## In diffusion along the Cu(111)/β-Si₃N₄(0001) coincidence interface, near-coincidence 9:1 cell, rotated through 0°, Si₃N₄ layer under -0.3% and -0.3% in-plane strain
DFT-r2SCAN results
remark: this method missed its lab check; an idealized interface
energy difference between substitutional In and the most stable state of In there: 0.00 eV
relative energy of the substitutional In–vacancy pair on Cu sites, referenced to the most stable In state there: 0.22 eV
relative energy of the In interstitial or interstitialcy, referenced to the most stable In state there: 0.60 eV